Simulation summary

Compound & Case & Method & Remark & Maximum normal stress in a first-principles tensile test [GPa] \\
\hline
Sn substituting for Au at the Σ9 (221)[1$\bar{1}$0] symmetric tilt grain boundary in fcc Au & 0.51 nm² of boundary per Sn atom, tensile test along the boundary normal at T = 0 K, in-plane lattice constants held fixed, 76-site bicrystal, shortest in-plane dimension 5.8 Å, boundary separation 13 Å & r2SCAN meta-GGA & not checked against measurements; usually a few % past an instability & 8.1 \\